1. cubic ZrSiO4 (110) (space group F-43m), t_film = 8.8 Å: HSE06@PBE calculated bandgap 2.86 eV; vs experiment: bulk ZrSiO4 (amorphous): band gap 6.0 eV